DFT results

Task: estimate the r²SCAN+rVV10 result for the etch step (*Ge)(*Si)(*SiF)SiF + F(g) → Si-F-Si, with the radical bridging the two atoms whose bond has parted (F• breaking the Si-Si dimer bond; Ge in place of one of the site's Si neighbours) on Si(100) 2×1 with both atoms of every dimer bearing one F (in-plane supercell area: 1.18 nm2) (remark: its electronic state is in doubt).
Answer: d_Si-F (new bond, product) 1.81 Å

Task: estimate the r²SCAN+rVV10 result for the etch step (*O)3SiF + HF(g) + H2O(g) → (*O)2SiF2 + *OH + H2O(g) (HF breaking the Si-O back bond, with H2O as the proton's relay; biaxially strained by -4%) on (101) surface of α-cristobalite SiO2 with a single-silanol density of 4.9 nm⁻² (lateral cell size: 1.50 nm²).
Answer: equilibrium length of the product's new Si-F bond 1.59 Å and equilibrium length of the product's new O-H bond 0.97 Å

Q: What does r²SCAN+rVV10 give for the etch step (*N)2(*NH)Si(NH2) + HF(g) + H2O(g) → (*N)(*NH)SiF(NH2) + *NH + H2O(g) (HF breaking the Si-N back bond (to *N), with H2O as the proton's relay) on β-Si3N4(0001) with a NH2 coverage of 6.0 nm⁻² and a NH coverage of 6.0 nm⁻² (in-plane supercell area: 1.50 nm2)?
A: The d_Si-F (new bond, product) is 1.63 Å and the d_N-H (new bond, product) is 1.01 Å.